{"formula": "CoRu3", "sg": "P6_3/mmc, #194", "case": "(0001) facet, thickness t = 4.2 Å", "xc": "PBEsol+SOC", "net moment [μB/atom]": 0.2}
{"formula": "Co2Ni3PtCu8", "sg": "C2", "xc": "GGA-PBEsol", "net moment [μB/atom]": 0.3}